DFT results

InSb(110) clean surface, neutral Mg atom on In's site, 1.80 nm² cell; rev-vdW-DF2//r²SCAN+rVV10 (remark: r2SCAN+rVV10 missed its lab check); segregation energy from the sixth atomic layer to the top atomic layer (negative if favourable): 0.28 eV; segregation energy from the sixth atomic layer to the second atomic layer (negative if favourable): 0.04 eV; segregation energy from the sixth atomic layer to the third atomic layer (negative if favourable): 0.03 eV; segregation energy from the sixth atomic layer to the fourth atomic layer (negative if favourable): 0.00 eV
AlAs(110) clean surface, neutral Ge atom on Al's site, 1.36 nm² cell; RPBE//r²SCAN+rVV10 (remark: r2SCAN+rVV10 missed its lab check); segregation energy from the sixth atomic layer to the top atomic layer (negative if favourable): -0.79 eV; segregation energy from the sixth atomic layer to the second atomic layer (negative if favourable): -0.25 eV; segregation energy from the sixth atomic layer to the third atomic layer (negative if favourable): -0.26 eV; segregation energy from the sixth atomic layer to the fourth atomic layer (negative if favourable): -0.13 eV